Calculated properties

Task: estimate the HSE06 on r2SCAN geometries result for an O atom (bonded to 1 In and 2 Ga at 1.85 to 2.08 Å) in In-Ga-Zn oxide (amorphous, 1:4:1 metal atomic ratio) (defect-free quenched configuration #3) (remark: such values missed their lab check; a learned potential made the glass).
Answer: C_Q (e²qQ/h) of ¹⁷O 4.33 MHz

Task: estimate the r²SCAN result for an O atom (bonded to 3 In and 1 Zn; 2.84 Å from the defect) at interstitial H (charge -1; as H on metal; nearest metals Zn at 1.6 Å, Zn at 1.8 Å, Zn at 2.9 Å, In at 2.9 Å and In at 3.1 Å) in amorphous indium zinc oxide with an atomic In:Zn ratio of 2:1 (remark: such values missed their lab check; a learned potential made the glass; usually not the lowest form at this charge).
Answer: C_Q (e²qQ/h) of ¹⁷O -3.16 MHz and quadrupole asymmetry parameter η 0.75

Task: estimate the HSE06 on r2SCAN geometries result for an O atom (bonded to 3 Ga; 2.08 Å from the defect) at an O vacancy (charge +2; the missing O was bonded to 1 In and 2 Ga; nearest metals Ga at 1.9 Å, In at 2.2 Å, Ga at 2.3 Å, Ga at 3.2 Å and Ga at 3.3 Å) in amorphous indium gallium oxide with an atomic In:Ga ratio of 1:5 (remark: such values missed their lab check; a learned potential made the glass).
Answer: C_Q (e²qQ/h) of ¹⁷O 6.19 MHz

Task: estimate the HSE06 on r2SCAN geometries result for an O atom (bonded to 4 In at 2.13 to 2.20 Å) in amorphous In-Ga oxide (In:Ga = 3:1) (defect-free, quenched sample 7) (remark: such values missed their lab check; a learned potential made the glass; the sign means little, as η is near 1).
Answer: C_Q (e²qQ/h) of ¹⁷O 1.20 MHz

Task: estimate the HSE06 on r2SCAN geometries result for an O atom (bonded to 1 In and 2 Ga at 1.81 to 2.16 Å) in In-Ga-Zn oxide (amorphous, 2:1:3 metal atomic ratio) (defect-free quenched configuration #4) (remark: such values missed their lab check; a learned potential made the glass).
Answer: C_Q (e²qQ/h) of ¹⁷O 4.70 MHz

Task: estimate the HSE06 on r2SCAN geometries result for an O atom (bonded to 2 In and 2 Zn at 2.00 to 2.10 Å) in amorphous In-Ga-Zn oxide (In:Ga:Zn = 5:1:6) (defect-free, quenched sample 5) (remark: such values missed their lab check; a learned potential made the glass).
Answer: C_Q (e²qQ/h) of ¹⁷O 3.21 MHz

Task: estimate the HSE06 on r2SCAN geometries result for an O atom (bonded to 2 In and 2 Ga; 3.17 Å from the defect) at an O vacancy with one H 3.2 Å away (charge -1; as H on metal; the missing O was bonded to 3 In and 1 Ga; the metals nearest to the vacant site are Ga at 1.7 Å, In at 1.8 Å, In at 2.5 Å, Ga at 3.6 Å and Ga at 3.7 Å) in amorphous indium gallium oxide with an atomic In:Ga ratio of 1:1 (remark: such values missed their lab check; a learned potential made the glass; metals trap two of the electrons, and in HSE06 such forms are almost never as stable as charge +1).
Answer: C_Q (e²qQ/h) of ¹⁷O 2.35 MHz

Task: estimate the LAK on r2SCAN geometries result for an O atom (bonded to 1 In and 3 Ga; 3.43 Å from the defect) at an O vacancy (charge +2; the missing O was bonded to 1 In and 2 Ga; nearest metals Ga at 2.0 Å, Ga at 2.3 Å, In at 2.5 Å, Ga at 2.9 Å and Ga at 3.1 Å) in amorphous indium gallium oxide with an atomic In:Ga ratio of 1:2 (remark: such values missed their lab check; a learned potential made the glass).
Answer: C_Q (e²qQ/h) of ¹⁷O -2.72 MHz

Task: estimate the r²SCAN result for an O atom (bonded to 1 In and 3 Zn at 1.85 to 2.13 Å) in amorphous indium zinc oxide with an atomic In:Zn ratio of 1:3 (defect-free quenched configuration #6) (remark: such values missed their lab check; a learned potential made the glass).
Answer: C_Q (e²qQ/h) of ¹⁷O 2.77 MHz and quadrupole asymmetry parameter η 0.65

Q: What does r²SCAN give for an O atom (bonded to 4 In; 2.28 Å from the defect) at an O vacancy (charge +2; the missing O was bonded to 4 In; nearest metals In at 2.2 Å, In at 2.4 Å, In at 2.7 Å, In at 2.8 Å and In at 3.5 Å) in In-Ga-Zn oxide (amorphous, 10:1:1 metal atomic ratio) (remark: such values missed their lab check; a learned potential made the glass; the sign means little, as η is near 1)?
A: The C_Q (e²qQ/h) of ¹⁷O is -1.61 MHz and the quadrupole asymmetry parameter η is 0.92.

Task: estimate the r²SCAN result for an O atom (bonded to 1 In and 3 Zn; 3.43 Å from the defect) (the lower in coupling of 2 such) at an O vacancy holding one H (charge -1; as H on metal; the missing O was bonded to 1 In and 2 Zn; nearest metals Zn at 1.7 Å, In at 1.9 Å, Zn at 2.0 Å, Zn at 3.1 Å and Zn at 3.4 Å) in amorphous indium zinc oxide with an atomic In:Zn ratio of 1:1 (remark: such values missed their lab check; a learned potential made the glass; it may ionize in a larger cell; metals trap two of the electrons, and in HSE06 such forms are almost never as stable as charge +1).
Answer: C_Q (e²qQ/h) of ¹⁷O -1.87 MHz and quadrupole asymmetry parameter η 0.78

Task: estimate the LAK on r2SCAN geometries result for an O atom (bonded to 2 In, 1 Ga and 1 Zn; 3.97 Å from the defect) at interstitial H (charge +1; as a hydroxyl; nearest metals Ga at 2.3 Å, In at 2.5 Å, Zn at 2.5 Å, In at 2.8 Å and In at 3.4 Å) in amorphous form of InGaZnO4 (remark: such values missed their lab check; a learned potential made the glass; includes a lasting rearrangement of the glass).
Answer: C_Q (e²qQ/h) of ¹⁷O 2.07 MHz

Q: What does LAK on r2SCAN geometries give for an O atom (bonded to 4 In; 2.59 Å from the defect) at an O vacancy holding one H (charge +1; as H on metal; the missing O was bonded to 3 In and 1 Ga; nearest metals In at 2.3 Å, In at 2.4 Å, Ga at 2.4 Å, In at 2.5 Å and Ga at 2.8 Å) in In-Ga-Zn oxide (amorphous, 2:3:1 metal atomic ratio) (remark: such values missed their lab check; a learned potential made the glass; the sign means little, as η is near 1)?
A: The C_Q (e²qQ/h) of ¹⁷O is -2.40 MHz.

Q: What does r²SCAN give for an O atom (of a hydroxyl; neighbours Ga at 2.09 Å (which has 6 O), In at 2.14 Å (4 O), In at 2.26 Å (6 O); H at 0.990 Å; 0.99 Å from the defect) at two interstitial H from a split H2 (charge 0; as one H on metal and a hydroxyl; the metals nearest to either H are In at 1.8 Å, Ga at 2.6 Å, In at 2.7 Å, In at 2.7 Å and In at 2.8 Å) in amorphous indium gallium oxide with an atomic In:Ga ratio of 2:1 (remark: such values missed their lab check; a learned potential made the glass)?
A: The C_Q (e²qQ/h) of ¹⁷O is -4.57 MHz and the quadrupole asymmetry parameter η is 0.23.

Task: estimate the LAK on r2SCAN geometries result for an O atom (bonded to 2 In, 1 Ga and 1 Zn; 3.10 Å from the defect) at interstitial H (charge +1; as a hydroxyl; nearest metals Ga at 2.5 Å, In at 2.6 Å, In at 2.7 Å, In at 2.8 Å and In at 2.8 Å) in In-Ga-Zn oxide (amorphous, 3:2:1 metal atomic ratio) (remark: such values missed their lab check; a learned potential made the glass).
Answer: C_Q (e²qQ/h) of ¹⁷O 2.45 MHz

Task: estimate the HSE06 on r2SCAN geometries result for an O atom (bonded to 3 Ga; 3.62 Å from the defect) at an O vacancy holding one H (charge -1; as H on metal; the missing O was bonded to 3 Ga; nearest metals Ga at 1.7 Å, Ga at 1.9 Å, Ga at 2.1 Å, Ga at 3.1 Å and Ga at 3.3 Å) in amorphous form of Ga2O3 (remark: such values missed their lab check; a learned potential made the glass; metals trap two of the electrons; includes a lasting rearrangement of the glass).
Answer: C_Q (e²qQ/h) of ¹⁷O 6.05 MHz

Q: What does LAK on r2SCAN geometries give for an O atom (bonded to 3 In and 1 Zn; 2.76 Å from the defect) at an O vacancy holding one H (charge -1; as H on metal; the missing O was bonded to 2 In and 2 Zn; nearest metals Zn at 1.7 Å, Zn at 2.0 Å, In at 2.3 Å, In at 2.4 Å and Ga at 3.5 Å) in amorphous In-Ga-Zn oxide (In:Ga:Zn = 5:1:3) (remark: such values missed their lab check; a learned potential made the glass; it may ionize in a larger cell; metals trap two of the electrons, and in HSE06 such forms are almost never as stable as charge +1)?
A: The C_Q (e²qQ/h) of ¹⁷O is 5.17 MHz.

Q: What does HSE06 on r2SCAN geometries give for an O atom (bonded to 2 In and 1 Zn at 1.91 to 2.15 Å) in In-Ga-Zn oxide (amorphous, 2:1:2 metal atomic ratio) (defect-free quenched configuration #7) (remark: such values missed their lab check; a learned potential made the glass)?
A: The C_Q (e²qQ/h) of ¹⁷O is -5.45 MHz.

Task: estimate the HSE06 on r2SCAN geometries result for an O atom (bonded to 2 Ga and 1 Zn; 3.92 Å from the defect) at an O vacancy (charge +2; the missing O was bonded to 2 Ga and 2 Zn; nearest metals Ga at 2.2 Å, Zn at 2.4 Å, Ga at 2.4 Å, Zn at 2.7 Å and Zn at 2.8 Å) in amorphous Ga-Zn oxide (Ga:Zn = 2:1) (remark: such values missed their lab check; a learned potential made the glass).
Answer: C_Q (e²qQ/h) of ¹⁷O -2.60 MHz

Task: estimate the HSE06 on r2SCAN geometries result for an O atom (bonded to 1 Ga and 3 Zn; 3.44 Å from the defect) at interstitial H (charge -1; as a hydroxyl; nearest metals Zn at 2.4 Å, Ga at 2.5 Å, Ga at 2.6 Å, Zn at 2.7 Å and Ga at 3.0 Å) in amorphous Ga-Zn oxide (Ga:Zn = 1:1) (remark: such values missed their lab check; a learned potential made the glass; metals trap two of the electrons; includes a lasting rearrangement of the glass).
Answer: C_Q (e²qQ/h) of ¹⁷O -3.49 MHz

Q: What does r²SCAN give for an O atom (bonded to 4 Zn; 3.83 Å from the defect) at interstitial H (charge -1; as H on metal; nearest metals Zn at 1.6 Å, Zn at 1.7 Å, Zn at 3.1 Å, Zn at 3.5 Å and Ga at 3.5 Å) in amorphous gallium zinc oxide with an atomic Ga:Zn ratio of 1:5 (remark: such values missed their lab check; a learned potential made the glass; usually not the lowest form at this charge; includes a lasting rearrangement of the glass; the sign means little, as η is near 1)?
A: The C_Q (e²qQ/h) of ¹⁷O is -2.45 MHz and the quadrupole asymmetry parameter η is 0.95.

Q: What does LAK on r2SCAN geometries give for an O atom (bonded to 2 Ga; to 2 Ga and 1 Zn without the defect; 3.84 Å from the defect) at interstitial H (charge -1; as a hydroxyl; nearest metals Ga at 2.3 Å, Ga at 2.4 Å, Ga at 2.6 Å, Ga at 2.7 Å and Zn at 3.1 Å) in amorphous gallium zinc oxide with an atomic Ga:Zn ratio of 5:1 (remark: such values missed their lab check; a learned potential made the glass; metals trap two of the electrons; the sign means little, as η is near 1)?
A: The C_Q (e²qQ/h) of ¹⁷O is -4.31 MHz.

Task: estimate the LAK on r2SCAN geometries result for an O atom (bonded to 3 In; 3.58 Å from the defect) at an O vacancy with one H 2.8 Å away (charge -1; as H on metal; the missing O was bonded to 4 In; the metals nearest to the vacant site are In at 1.8 Å, In at 2.1 Å, In at 2.1 Å, In at 2.6 Å and In at 3.7 Å) in amorphous form of In2O3 (remark: such values missed their lab check; a learned potential made the glass; it may ionize in a larger cell; metals trap two of the electrons, and in HSE06 such forms are almost never as stable as charge +1).
Answer: C_Q (e²qQ/h) of ¹⁷O 5.26 MHz

Task: estimate the r²SCAN result for an O atom (bonded to 1 In and 3 Zn; 3.41 Å from the defect) at an O vacancy holding one H (charge +1; as H on metal; the missing O was bonded to 2 In and 1 Zn; nearest metals Zn at 1.8 Å, In at 2.0 Å, In at 2.3 Å, In at 3.2 Å and Zn at 3.5 Å) in amorphous indium zinc oxide with an atomic In:Zn ratio of 1:2 (remark: such values missed their lab check; a learned potential made the glass).
Answer: C_Q (e²qQ/h) of ¹⁷O 2.24 MHz and quadrupole asymmetry parameter η 0.62